At the PBEsol ΔSCF on r2SCAN+rVV10 geometries level, a surface As atom (bonded to 3 In, and to Zn of the adsorbate; 0.3 Å below the adsorbate-free surface's top heavy atom) beside the adsorbed product of the step ZnEt2 → ZnEt* + Et* on clean InAs(110) (surface coverage 0.64 nm⁻²) (remark: its lab check passed, but had no case like this; the product may have lower forms) shows an As 3d5/2 CLS relative to the substrate component of 0.12 eV.
According to PBEsol ΔSCF on r2SCAN+rVV10 geometries, a surface As atom (bonded to 2 Ga, and to O of the adsorbate; 0.1 Å above the adsorbate-free surface's top heavy atom) beside reacted H2O2 (split into H2O (on Ga) and O (on As and Ga)) on clean GaAs(110) (surface coverage 0.74 nm⁻²) (remark: its lab check passed, but had no case like this; other products may be lower) has an As 3d5/2 CLS relative to the substrate component of 0.48 eV.
At the PBEsol ΔSCF on r2SCAN+rVV10 geometries level, an As atom (bonded to 3 H, and to Al of the surface) of intact adsorbed AsH3 on clean AlN(10-10) (surface coverage 1.08 nm⁻²) (remark: not checked against measurements; at best metastable, as a reacted form is lower) shows a ΔBE(As 3d5/2) vs. gas-phase AsH3 (reference As bonded to 3 H) of -0.56 eV.
At the HSE06 ΔSCF on r2SCAN+rVV10 geometries level, a surface As atom (bonded to 2 Ga and In, and to Hf of the adsorbate; 0.5 Å below the adsorbate-free surface's top heavy atom) beside intact adsorbed HfCl4 on bare In0.5Ga0.5As(110) (coverage 0.69 per nm²) (remark: its lab check passed, but had no case like this; the alloy is an ordered stand-in) shows an As 3d5/2 CLS relative to the substrate component of 0.28 eV.